Calculated properties

Calculations on B2 ScIr (Pm3̄m, no. 221) with r2SCAN yield a net magnetization of 0.0 μ_B/atom.
With r2SCAN, we obtain for NiZn₂Al (Cmcm, no. 63) a formation enthalpy of -0.3 eV/atom.
With HSE06, we obtain for Na₂₁MgZr₁₂O₃₅(NO₂) (Pm, no. 6) a computed band-gap energy of 4.4 eV.
Calculations on MoCrSi (Pnma, no. 62) (u: 6.5, double counting: fixed, bands: r2scan, kelvin: 600) with r2SCAN+DMFT at 600 K with U = 6.5 eV and a fixed double counting, paramagnetic yield a band gap of the paramagnetic state from DMFT of 0.0 eV, a maximum persistent local magnetic moment along one axis in the paramagnetic state (DMFT) of 0.70 Bohr magnetons and a maximum DMFT instantaneous local moment √⟨m_z²⟩ of 2.08 Bohr magnetons.
With r2SCAN+U, we obtain for CoI2O8 (Ama2) a formation enthalpy of -0.3 eV/atom.
With r2SCAN+rVV10, we obtain for MgGaAlSnAs4 (I-4) a bulk modulus of 65 GPa.
Calculations on CuTaF6 (I4/m) with HSE06 yield a computed direct gap Eg^dir of 2.87 eV.
With the RPA on a second structure type (on r2SCAN's orbitals), we obtain for HgF2 (P42/mnm) (type: fluorite) a RPA energy of the fluorite polymorph relative to this structure of -53 meV atom⁻¹ and a magnitude of the RPA total-energy difference vs. the CaF₂-type phase of 53 meV atom⁻¹.
With r2SCAN+rVV10, we obtain for GaSnO₂ (P2₁/c, no. 14) a formation enthalpy of -1.7 eV/atom.
With r2SCAN, we obtain for Ti3VN4 (Pm-3m) a shear modulus G of 202 GPa and a Young's modulus of 491 GPa.
With r2SCAN+rVV10, we obtain for CuTaWO₇ (C2/c, no. 15) a volumetric mass density of 7.61 g/cm³, a decomposition energy (negative if stable) of 39 meV atom⁻¹ and an E_coh of 6.24 eV/atom.
With r2SCAN, we obtain for CaCrN₂ (Fdd2, no. 43) a volumetric mass density of 3.87 g/cm³, an E_coh of 4.72 eV/atom and a density of states at the Fermi level of 0.132 per eV per atom.